Within HISS, SrIn<sub>4</sub>AgPd<sub>2</sub> (Immm) is found to have a mean density of states in a window of roughly ±0.2 eV centred on E<sub>F</sub> of 0.303 states/eV per atom. VWS3Te (P3m1) was studied in SCAN+rVV10, where its mean density of states in a window of roughly ±0.2 eV centred on E<sub>F</sub> equals 0.125 states/eV per atom, its spin polarisation of the electronic states near the Fermi level equals -53.19 % and its maximum atom-resolved spin moment equals 0.904 μB. Zr<sub>2</sub>Tl (I4/mmm) was studied in LDA, where its mean density of states in a window of roughly ±0.2 eV centred on E<sub>F</sub> equals 0.937 states/eV per atom and its mean Fermi velocity ⟨v<sub>F</sub>⟩ equals 3.271 10⁵ m/s. Within r2SCAN+rVV10, ordered In<sub>2</sub>S<sub>0.5</sub>Se<sub>0.5</sub> (C2/m) is found to have a mean density of states in a window of roughly ±0.2 eV centred on E<sub>F</sub> of 0.293 states/eV per atom, an isotropic shear modulus μ (Hill approximation) of 18.38 GPa, a Hill Young's modulus E<sub>H</sub> of 47.30 GPa, a ν (Hill average) of 0.287, a speed of sound (longitudinal, polycrystalline) of 3.165 km/s and a S-wave velocity of the polycrystalline material of 1.731 km/s. TiTaIr<sub>2</sub> (Pm) was studied in HSE06, where its mean density of states in a window of roughly ±0.2 eV centred on E<sub>F</sub> equals 0.401 states/eV per atom and its mean Fermi velocity ⟨v<sub>F</sub>⟩ equals 4.670 10⁵ m/s. Within HSE12s+SOC, HfNi<sub>2</sub>Si<sub>2</sub> (I4/mmm) is found to have a mean density of states in a window of roughly ±0.2 eV centred on E<sub>F</sub> of 0.331 states/eV per atom. Within LDA, PdNiSi (P4/nmm) is found to have a mean density of states in a window of roughly ±0.2 eV centred on E<sub>F</sub> of 0.130 states/eV per atom. LaAu<sub>3</sub>Cu<sub>2</sub> (P6/mmm) was studied in SG4, where its mean density of states in a window of roughly ±0.2 eV centred on E<sub>F</sub> equals 0.643 states/eV per atom. LaCoC2 (Amm2) was studied in r2SCAN, where its mean density of states in a window of roughly ±0.2 eV centred on E<sub>F</sub> equals 0.333 states/eV per atom and its mean Fermi velocity ⟨v<sub>F</sub>⟩ equals 1.941 10⁵ m/s. Within PBEsol+SOC, MoCo<sub>5</sub> (Cmmm) is found to have a mean density of states in a window of roughly ±0.2 eV centred on E<sub>F</sub> of 1.316 states/eV per atom, a maximum atom-resolved spin moment of 1.093 μB and a magnitude of the largest atomic orbital magnetic moment of 0.045 μB. Within OFR2, TiRuAu<sub>2</sub> (P4/mmm) is found to have a mean density of states in a window of roughly ±0.2 eV centred on E<sub>F</sub> of 0.396 states/eV per atom and a mean Fermi velocity ⟨v<sub>F</sub>⟩ of 2.400 10⁵ m/s. Within PBEsol, EuPdGe<sub>3</sub> (I4mm) (on the lattice of EuNiGe3) is found to have a mean density of states in a window of roughly ±0.2 eV centred on E<sub>F</sub> of 0.598 states/eV per atom, a spin polarisation of the electronic states near the Fermi level of 46.36 % and a maximum atom-resolved spin moment of 6.719 μB. TaSi (I4<sub>1</sub>/amd) was studied in HSE06, where its mean density of states in a window of roughly ±0.2 eV centred on E<sub>F</sub> equals 0.491 states/eV per atom and its mean Fermi velocity ⟨v<sub>F</sub>⟩ equals 6.254 10⁵ m/s. VPt (Pm-3m) was studied in r2SCAN, where its mean density of states in a window of roughly ±0.2 eV centred on E<sub>F</sub> equals 1.295 states/eV per atom, its mean Fermi velocity ⟨v<sub>F</sub>⟩ equals 3.595 10⁵ m/s, its spin polarisation of the electronic states near the Fermi level equals 57.21 %, its maximum atom-resolved spin moment equals 2.055 μB and its energy relative to the Pmma phase equals 207.0 meV per atom. TaCoGe (P4/nmm) was studied in HSE06, where its mean density of states in a window of roughly ±0.2 eV centred on E<sub>F</sub> equals 0.237 states/eV per atom, its isotropic shear modulus μ (Hill approximation) equals 106.4 GPa, its Hill Young's modulus E<sub>H</sub> equals 276.8 GPa, its stiffness matrix element C11 equals 331.0 GPa, its stiffness matrix element C12 equals 175.6 GPa and its stiffness matrix element C13 equals 162.2 GPa. Within vdW-DF2, SbGa<sub>2</sub>B<sub>2</sub>P<sub>5</sub> (R3m) (at 1.5 GPa) is found to have a mean density of states in a window of roughly ±0.2 eV centred on E<sub>F</sub> of 0.233 states/eV per atom. Within r2SCAN, Zr6BSi2 (P-62m) (on the lattice of Ti6BSi2) is found to have a mean density of states in a window of roughly ±0.2 eV centred on E<sub>F</sub> of 0.775 states/eV per atom. Ba<sub>2</sub>Cd<sub>3</sub>AgGe<sub>4</sub> (C222) was studied in vdW-DF3-opt1 (remark: doubtful), where its mean density of states in a window of roughly ±0.2 eV centred on E<sub>F</sub> equals 0.202 states/eV per atom. Within LAK, W<sub>2</sub>NiAl<sub>3</sub> (R-3m) is found to have a mean density of states in a window of roughly ±0.2 eV centred on E<sub>F</sub> of 0.388 states/eV per atom. NbRuSi (P-6m2) (+1% biaxial strain in the (10-10) plane) was studied in MS1, where its mean density of states in a window of roughly ±0.2 eV centred on E<sub>F</sub> equals 0.494 states/eV per atom, its mean Fermi velocity ⟨v<sub>F</sub>⟩ equals 5.623 10⁵ m/s, its energy relative to the unstrained structure equals 3.363 meV per atom and its average in-plane stress (σ<sub>xx</sub> + σ<sub>yy</sub>)/2 (tensile > 0) equals 3.821 GPa. Zr<sub>3</sub>SiO (Cmcm) was studied in OFR2, where its mean density of states in a window of roughly ±0.2 eV centred on E<sub>F</sub> equals 0.354 states/eV per atom. Within PBEsol, NbV<sub>5</sub> (Cmmm) is found to have a mean density of states in a window of roughly ±0.2 eV centred on E<sub>F</sub> of 1.638 states/eV per atom, an isotropic shear modulus μ (Hill approximation) of 33.90 GPa, a Hill Young's modulus E<sub>H</sub> of 96.00 GPa, an isotropically averaged Drude plasma energy of 6.739 eV, an orientation-averaged ρλ product of 4.436 10⁻¹⁶ Ω m² and a ν (Hill average) of 0.416. Within r2SCAN+SOC, TaW<sub>2</sub>MoAs<sub>4</sub> (Amm2) (on the lattice of TaW2MoP4) is found to have a mean density of states in a window of roughly ±0.2 eV centred on E<sub>F</sub> of 0.347 states/eV per atom. Within r2SCAN+D3(BJ)-ATM, YCuRh<sub>2</sub>C (P4/mmm) is found to have a mean density of states in a window of roughly ±0.2 eV centred on E<sub>F</sub> of 0.617 states/eV per atom. Y5SbP4 (Immm) (+2.25% shear strain between [010] and [001]) was studied in PBEsol, where its mean density of states in a window of roughly ±0.2 eV centred on E<sub>F</sub> equals 0.143 states/eV per atom, its energy relative to the unstrained structure equals 1.351 meV per atom and its shearing stress (τ) equals 0.826 GPa. Within SCAN, WPt3 (Pmmm) is found to have a mean density of states in a window of roughly ±0.2 eV centred on E<sub>F</sub> of 0.600 states/eV per atom and a mean Fermi velocity ⟨v<sub>F</sub>⟩ of 6.138 10⁵ m/s. Within LAK, Pt<sub>2</sub>Sn (I4/mmm) is found to have a mean density of states in a window of roughly ±0.2 eV centred on E<sub>F</sub> of 0.343 states/eV per atom and a mean Fermi velocity ⟨v<sub>F</sub>⟩ of 10.64 10⁵ m/s. CrRh<sub>2</sub> (P6<sub>3</sub>/mmc) (+1% biaxial strain in the (11-20) plane) was studied in SCAN+rVV10, where its mean density of states in a window of roughly ±0.2 eV centred on E<sub>F</sub> equals 0.729 states/eV per atom, its energy relative to the unstrained structure equals 3.862 meV per atom and its average in-plane stress (σ<sub>xx</sub> + σ<sub>yy</sub>)/2 (tensile > 0) equals 5.743 GPa. Hf<sub>2</sub>Pb<sub>2</sub>CGe<sub>3</sub> (Pmm2) was studied in TASK, where its mean density of states in a window of roughly ±0.2 eV centred on E<sub>F</sub> equals 0.453 states/eV per atom. Within OFR2, Zn<sub>2</sub>Si (Fm-3m) (-2% biaxial strain in the (001) plane) is found to have a mean density of states in a window of roughly ±0.2 eV centred on E<sub>F</sub> of 0.209 states/eV per atom, a mean Fermi velocity ⟨v<sub>F</sub>⟩ of 9.777 10⁵ m/s, an energy relative to the unstrained structure of 3.642 meV per atom and an average in-plane stress (σ<sub>xx</sub> + σ<sub>yy</sub>)/2 (tensile > 0) of -2.118 GPa. TaTiN<sub>2</sub> (Cmc2<sub>1</sub>) was studied in HSE06, where its mean density of states in a window of roughly ±0.2 eV centred on E<sub>F</sub> equals 0.465 states/eV per atom. Within PBEsol, Co<sub>2</sub>AlGe<sub>2</sub> (P-3m1) (-1% biaxial strain in the (0001) plane) is found to have a mean density of states in a window of roughly ±0.2 eV centred on E<sub>F</sub> of 0.365 states/eV per atom, an energy relative to the unstrained structure of 2.285 meV per atom and an average in-plane stress (σ<sub>xx</sub> + σ<sub>yy</sub>)/2 (tensile > 0) of -2.779 GPa.